[r2SCAN] Li4SrLa3V6O18 [P4/mmm, No. 123] (remark: the magnetic order is undecided): magnetic moment = 0.00 μ_B/atom
[r2SCAN] Cs3SiSe3 (001) surface [C2/m, No. 12]: E_surf = 0.27 J/m2
[r2SCAN] La5PbGe2O [I4/mcm, No. 140]: V/N = 29.2 Å³ per atom
[r²SCAN+rVV10] AgBi2SbO6 [P-1, No. 2]: ρ = 8.43 g/cm^3, energy above the convex hull of competing phases = 23 meV/atom, crystal binding energy relative to isolated atoms = 4.11 eV atom⁻¹
[r²SCAN+rVV10] MoSe4 [P21, No. 4]: ΔEf = -0.41 eV atom⁻¹
[PET-OMat, harmonic, on a structure that the potential relaxed and DFT didn't] YCo3Ti2N4 [C2/m, No. 12]: minimum optical mode frequency at Γ from a machine-learning force field (MLFF, imaginary modes negative) = 20 cm-1, ω_max(Γ) (MLIP, no LO-TO splitting) = 768 cm-1, lowest phonon frequency at cell-doubling wavevectors from a machine-learning potential (negative if imaginary) = -100 cm-1, MLIP minimum phonon frequency ω_min (negative if imaginary, otherwise 0) = -100 cm-1, phonon ω_max (MLIP) = 768 cm-1
[r²SCAN+U+rVV10] YCoTiI7 [P-1]: ΔEf = -1.00 eV atom⁻¹
[r²SCAN+rVV10] Rh2OS2 [P2/c, No. 13]: V/N = 13.6 Å³ per atom
[r2SCAN] V4Zn2N [Fd-3m, No. 227]: ρ = 6.93 g/cm^3, crystal binding energy relative to isolated atoms = 4.16 eV atom⁻¹, N(EF) = 0.573 per eV per atom
[r²SCAN+U+rVV10] NiCoSnO5 [P21/c, No. 14]: ΔEf = -1.37 eV atom⁻¹
[r²SCAN+rVV10] ordered InTe0.5Se2.5 [P1, No. 1]: ΔEf = -0.40 eV atom⁻¹
[r2SCAN] CdTeO2F2 (100) surface [I41md, No. 109]: ionization potential (IP) = 7.58 eV
[r2SCAN] Sr3IrO5 [C2/c, No. 15]: ρ = 6.77 g/cm^3, energy above the convex hull of competing phases = 16 meV/atom, crystal binding energy relative to isolated atoms = 5.34 eV atom⁻¹
[HSE06+D3] HgCdSe2 [I-42d]: ΔEf = -0.48 eV atom⁻¹
[r2SCAN] Mg3TiPd4SbTe3 [P-43m, No. 215]: V/N = 21.1 Å³ per atom
[PBEsol] Nb16CrAl7C8 [P-6m2]: bulk elastic modulus = 179 GPa